Calculated properties

Q: What does r2SCAN on r2SCAN+rVV10 geometries give for a C atom (in C2H5Zn; bonded to 2 H, C and Zn) of reacted ZnEt2 (split into C2H6OZn (with OH from the slab, on O) and C2H5 (on Ge)) on Ge(100)-(2×1), with one OH and one H on each dimer, and every OH on the same side of the row (coverage 0.78 per nm²) (remark: other products may be lower)?
A: The net Bader charge of the carbon atom in the ground state is -0.28 e, the final-state Bader charge of C, including the core-hole charge is -1.11 e and the Bader electrons gained by the adsorbate upon core-hole creation (overestimates the charge transfer) is 0.21.

Task: estimate the optB88-vdW//rev-vdW-DF2 result for N2O* → N2* + O* on Rh(111) precovered with 9.9 O/nm² (cell cross-section 1.01 nm^2) (remark: the same calculation in rev-vdW-DF2 missed its lab check on clean surfaces' barriers; the barrier may be far too high, as the path may not begin at the reactant's lowest pose; the layer rearranges into a higher form than its reference, and a lower one may exist; the search may have missed a lower arrangement of the layer).
Answer: activation barrier relative to the adsorbed reactant 1.07 eV and Ea,app (from the gas-phase reactant) 0.77 eV

Task: estimate the LAK on r2SCAN geometries result for an In atom (with a share of the trapped electrons; neighbours O at 2.31, 2.39, 2.41 and 2.45 Å; nearest metal Ga at 3.32 Å; 2.78 Å from the defect) at interstitial H (charge -1; as a hydroxyl; nearest metals Zn at 2.4 Å, Ga at 2.6 Å, In at 2.7 Å, In at 2.8 Å and Ga at 3.0 Å) in a-In–Ga–Zn–O with cation ratio In:Ga:Zn = 2:3:1 (remark: such values missed their lab check, which had only other elements; a learned potential made the glass; it may ionize in a larger cell; metals trap two of the electrons, and in HSE06 such forms are almost never as stable as charge +1).
Answer: ¹¹⁵In quadrupole coupling C_Q (eQV_zz/h) 139 MHz and electric field gradient asymmetry parameter 0.63

Task: estimate the HSE06 hybrid DFT result for oxygen interstitial near the heterointerface of an amorphous HfO2 film on amorphous InGa3Zn2O8 (on the a-HfO2 side, 0.7 Å from interface 1, bonds: 2 O at charge +2, 2 Hf and 2 Zn at charge -2) (remark: one site in one model).
Answer: integrated spin density in charge state -1 1 μB, distance from the O atom to its nearest bonded neighbor, Zn, in the -1 charge state 1.996 angstrom, IAO-based partial atomic charge on O at total charge -1 -0.73 e and maximum on-site spin moment from Hirshfeld partitioning, on O, charge state -1 0.68 μB

Q: What does r2SCAN meta-GGA give for a Zn atom (bonded to 4 O; 3.41 Å from the defect) at an O vacancy with one H 4.0 Å away (charge +1; as H on metal; the missing O was bonded to 1 In and 2 Zn; the metals nearest to the vacant site are Zn at 1.8 Å, In at 2.2 Å, Zn at 2.3 Å, In at 2.8 Å and Ga at 3.1 Å) in a-InGaZnO4 obtained at a quenching rate of 270 K ps⁻¹ (remark: such values missed their lab check; a learned potential made the glass; includes a lasting rearrangement of the glass)?
A: The ⁶⁷Zn C_Q is -23.5 MHz and the electric field gradient asymmetry parameter is 0.26.

Q: What does r2SCAN+rVV10 give for polar o-Hf0.5Zr0.5O2 co-doped on the cation sublattice with Y (3.12%) and P (3.12%) (unstressed, disorder represented by a single Hf15Zr15YPO64 quasirandom cell)?
A: The mean static relative permittivity at constant strain is 23.1, the static k value along the long a-axis at fixed strain is 20.0, the b-axis static k value at fixed strain is 24.3 and the static relative permittivity εr along the polar c-axis at constant strain is 25.1.

Q: What does ωB97X-D3(BJ) give for the exchange reaction SiH3F(g) + BH3(g) → SiH4(g) + BH2F(g)?
A: The r(Si–F) of the reacting bond in the first reactant is 1.61 angstrom, the Mayer bond order of the first reactant's reacting silicon–fluorine bond is 1.06, the Hirshfeld charge of Si in the first reactant is 0.43 e, the separation between the B and H atoms of the second reactant's reacting bond is 1.20 angstrom, the MBO of the reacting B–H bond in reactant 2 is 0.98 and the Hirshfeld charge of the boron atom in the second reactant is 0.18 e.

Q: What does rev-vdW-DF2 give for the band of the symmetric C-H stretch of CH3 bonded to Si (3 modes per cell) at the reacting site before the step O-SiMe3* + InMe3 → O-InMe2* + SiMe4 (earlier: SiMe3(NMe2) binds at O-H and loses NMe2 as HNMe2) on α-cristobalite SiO2(101) with 4.9 single silanols per nm² (1.6 nm² cell)?
A: The mean bond distance of the stretching bonds is 1.103 angstrom.

Q: What does ωB97X-D3(BJ) give for the encounter complex in the gas-phase protolytic reaction of Ti(CH3O)2Br2 with CH3OH yielding Ti(CH3O)3Br and HBr (singlet state)?
A: The H-Br internuclear distance for the bond formed in going from reactants to products is 2.62 angstrom and the H-Br MBO (bond formed on reaction) is 0.03.

Task: estimate the PBEsol ΔSCF on r2SCAN+rVV10 geometries result for an N atom (bonded to 2 C and Hf; one of 4 alike) of intact adsorbed Hf(NEtMe)4 on Si(100)-(2×1) with one OH and one H coadsorbed on each dimer in a non-alternating arrangement along the row (surface coverage 0.42 nm⁻²) (remark: its lab check passed, but had no case like this; the surface is metastable, as it has a lower form; at best metastable, as a reacted form is lower).
Answer: N 1s core-level binding energy (CLBE, from the surface's pre-adsorption vacuum level, aligned to one measured peak) 402.52 eV

Q: What does HSE06 hybrid DFT give for Ga on Zr's site next to Ta on Zr's site in monoclinic ZrO2 (P21/c) (charge +1, spin 1/2, about C1 symmetry, nucleus: O with 3 Zr at 2.04 to 2.19 Å, 2.74 Å from the atom with the most spin) (remark: a lower, rearranged state exists; the sign means little, as η is near 1)?
A: The nuclear quadrupole coupling constant of ¹⁷O is 1.25 MHz and the asymmetry parameter η is 0.94.

Task: estimate the ωB97M-V/SMD//B3LYP-D4 result for Si-Si bond cleavage in Si(SiH3)(OH)2-SiH3 (a cluster model of silicon) by HF2⁻ in aqueous solution (explicit solvation by 4 further H2O, 1 mol dm⁻³ etchant, by an associative mechanism) (remark: this method missed its lab check).
Answer: ΔEel(separated reactants → reactant complex) -49.4 kJ/mol, ΔE_elec of TS1 (Si–F formation, H transfer) vs. separated reactants -11.9 kJ/mol, ΔE_elec of the first intermediate (adduct) vs. separated reactants -43.4 kJ/mol, ΔE(TS2, 2 H transfers) relative to separated reactants -14.6 kJ/mol, Eel(INT2, adduct) − Eel(separated reactants) -29.0 kJ/mol and electronic energy of the third transition state relative to the separated reactants (Si-Si breaks) -11.7 kJ/mol

Task: estimate the HSE06 ΔSCF on r2SCAN+rVV10 geometries result for a surface Hf atom (bonded to 4 O, and to 2 F of the adsorbate; 0.8 Å below the adsorbate-free surface's top heavy atom) beside intact adsorbed SiF4 on bare monoclinic-phase HfO2 (001) substrate (surface coverage 0.95 nm⁻²) (remark: its lab check passed, but had no case like this; the surface is metastable, as it has a lower form; at best metastable, as a reacted form is lower; a bond of the surface opens; less sure for a transition metal in a compound).
Answer: Hf 4f7/2 binding energy shift relative to the substrate peak 0.45 eV

Task: estimate the HISS result for near-interfacial V_O defect containing 2 added H atoms, a-HfO2 on a-SiO2 (depth in a-SiO2 = 1.5 Å, relative to interface 1) (remark: one site in one model; shallow levels aren't counted; the passivant doesn't stay bonded at the defect; includes a wider rearrangement of the stack; its depth differs with its charge).
Answer: preferred charge state for a Fermi level at the valence band top of amorphous HfO2 4 e and thermodynamically stable charge state for EF at the a-HfO2 CBM 0.00 e

Task: estimate the r2SCAN meta-GGA result for an additional nickel atom in the amorphous HfSiO4 matrix (charge state -1, EF at midgap, averaged over the lowest-energy site of each cell) (remark: not checked against measurements; a learned potential made the glass).
Answer: formation energy in the Ni-rich limit (bulk Ni reference) 3.59 eV and solution energy relative to a free nickel atom -1.00 eV

Q: What does r2SCAN ΔSCF on r2SCAN+rVV10 geometries give for a surface Zn atom (bonded to 4 O; 1.3 Å below the adsorbate-free surface's top heavy atom) beside intact adsorbed SiH4 on hydroxylated wurtzite ZnO(0001), with 5.6 bridging OH per nm² (coverage 0.92 per nm²) (remark: its lab check passed, but had no case like this; the slab has an unscreened polarization field; the slab's own field lowers the top's lines by roughly 0.2 eV against the substrate's; its calibration, in a metal, may not carry over; at best metastable, as a reacted form is lower; a bond of the surface opens)?
A: The Zn 2p3/2 core-level binding energy (CLBE, from the surface's pre-adsorption vacuum level, aligned to one measured peak) is 1024.48 eV.

Q: What does r2SCAN-D4//rev-vdW-DF2 give for solid Ni(C9H21Si2)2 (C9H21Si2 has SMILES C[Si](C)(C)C=C[CH-][Si](C)(C)C) (molecular crystal, space group P-1) (remark: the same calculation in rev-vdW-DF2 missed its lab check on differences between like compounds; melting and decomposition are ignored; this method overstates metal-organics' vapor pressures, on average over tenfold)?
A: The log10 of the vapor pressure in Pa at 25 °C is -1.3, the log10 of the vapor pressure in Pa at 100 °C is 2.4, the log10 of the vapor pressure in Pa at 150 °C is 4.2, the log10 of the vapor pressure in Pa at 200 °C is 5.5 and the temperature at which the vapour pressure of the solid reaches 1 Torr is 366 K.

Task: estimate the PBEsol ΔSCF on r2SCAN geometries result for a H–vacancy defect pair (H_i–V_Al) in rhombohedral LAO (charge -2, atom: O with 1 H at 0.98 Å, 1 Al at 1.93 Å and 4 La at 2.48 to 2.88 Å, 1.0 Å from the defect) (remark: such values missed their lab check).
Answer: binding-energy shift of the O 1s photoemission peak from its position in the defect-free material 1.26 eV

Task: estimate the B3LYP-D4/C-PCM with no outer waters result for [WO2(C3H4O3)(OH)(H2O)]⁻(aq) (distorted octahedral, singlet, ligand bound by 1 alcohol O and 1 carboxyl O; ligand, in any protonation state: L-lactate).
Answer: O–H distance for the bond involving the most positive hydrogen atom 0.971 angstrom, zero-point energy 304.8 kJ/mol and CN(W) 6

Q: What does PBEsol on r2SCAN geometries give for diffusion of interstitial Mn in titanium silicocarbide (P6_3/mmc) (remark: not checked against measurements)?
A: The migration barrier within the (001) plane is 0.89 eV, the upper-bound activation energy for migration in three dimensions is 5.60 eV and the solution energy at the highest saddle point, relative to bulk Mn is 2.24 eV.

Task: estimate the RPBE//rev-vdW-DF2 result for the reaction Ru(CH2CHCHCH2)(PhEt)* → Ru(PhEt)* + CH2CHCHCH2* on Ru(0001) precovered with 10.1 H per nm² (1.59 nm² cell, PhEt: ethylbenzene) (remark: an adsorbate's ring lies on the surface, and has nearly left its metal; the barrier may be far too high, as the path may not begin at the reactant's lowest pose; the search may have missed a lower arrangement of the layer; the saddle is mainly another motion than the bond's breaking).
Answer: activation barrier relative to the adsorbed reactant 1.58 eV

Task: estimate the result of a mean-field microkinetic model on RPBE//rev-vdW-DF2 (worse than guessing on published processes) for thermal ALD of NiSi on Ni/Si-terminated NiSi(111) using NiCl2, SiCl4 and H2 in sequence (doses: 10 Pa for 2 s then 100 Pa for 10 s then 100 Pa for 10 s, with 5 s purges) (remark: this model missed its lab check; growth may be false or begin too cold, as the functionals may put it too far downhill; growth from the precursor alone may be false; no growth of NiSi; a gap in growth may be false, as a full layer can jam in the model).
Answer: net GPC (Ni, 300 °C) 0.016 atoms/nm² and net GPC (Si, 300 °C) 0.00 atoms/nm²

Q: What does rev-vdW-DF2 give for CH2CH2I adsorbate on Ir(111) predosed with 1.9 hfac per square nanometre (1.61 nm² cell, hfac: hexafluoroacetylacetonate) (remark: this method missed its lab check on clean surfaces; the clean surface's cell may differ in width)?
A: The adsorption energy relative to that on the clean surface (positive = destabilized) is 0.06 eV.

Task: estimate the DFT (PBEsol) result for non-crystalline Ta45N30O25 (liquid-quenched) (remark: a learned potential made the glass).
Answer: d_min(O–O) 2.34 angstrom, separation of the closest O–N pair 2.38 angstrom, separation of the closest O–Ta pair 1.82 angstrom, d_min(N–N) 2.47 angstrom, separation of the closest N–Ta pair 1.87 angstrom and d_min(Ta–Ta) 2.62 angstrom